According to PET-OMat-S (machine-learned potential), hexagonal TaWN$_2$ (11$\bar{2}$0) in #187 (4.4 Å thin film) has a γ$_{surf}$ of 2.1 J/m^2.

At the PBE+D3(BJ) level, the (11-20) surface of Al2CTe in R3m (12.7 Å film) (remark: doubtful: it includes the strain energy of another functional's geometry) shows a γ$_{surf}$ of 0.6 J/m^2.

According to PBE, the (010) surface of YSc2AlN4 in C2/m (6.4 Å film) has a γ$_{surf}$ of 1.9 J/m^2.

At the r2SCAN+D3(BJ) level, the (010) surface of Ga4PAs2Sb in Cm (10.3 Å film) (remark: doubtful: it includes the strain energy of another functional's geometry) shows a γ$_{surf}$ of 0.8 J/m^2.

At the vdW-DF-cx level, tetragonal Pb$_4$SnSe$_5$ (100) in #139 (8.6 Å thin film) (remark: doubtful: it includes the strain energy of another functional's geometry) shows a γ$_{surf}$ of 0.5 J/m^2.

At the RPBE level, trigonal Ga$_2$NAs (11$\bar{2}$0) in #156 (7.3 Å thin film) (remark: doubtful: it includes the strain energy of another functional's geometry) shows a γ$_{surf}$ of 0.0 J/m^2.

At the CHGNet 0.3.0 (machine-learned potential) level, tetragonal RbFe$_2$As$_2$ (101) in #139 (7.2 Å thin film) shows a γ$_{surf}$ of 0.5 J/m^2.

At the LDA (VWN) level, the (110) surface of CoNi in P4/mmm (6.9 Å film) (remark: doubtful: it includes the strain energy of another functional's geometry) shows a γ$_{surf}$ of 3.1 J/m^2.